Task: estimate the DFT (PBEsol) result for MoO6W (space group P4/n) (remark: doubtful).
Answer: hole mass (harmonic mean over directions) 1.450 m_e

Task: estimate the r2SCAN+D3(BJ) result for B5N6Sc (space group P-62m) (at the lattice parameters of AlB5N6).
Answer: mean electron effective mass 0.70 m_e

Task: estimate the PET-OMAD-S+D3(BJ) (machine-learned potential) result for AsBa2Br2Cs (space group P-6m2).
Answer: shear modulus (Hill average) 12.09 GPa, Young's modulus (Hill average) 31.04 GPa, elastic constant C11 38.15 GPa, elastic constant C12 22.13 GPa, elastic constant C13 13.22 GPa and elastic constant C33 42.48 GPa

Task: estimate the PET-OMat-S (machine-learned potential) result for Pb4S4SnTe (space group R3m) (uniaxial [010] strain of +3%).
Answer: energy relative to the unstrained cell 3.494 meV/atom and uniaxial stress, positive in tension 1.343 GPa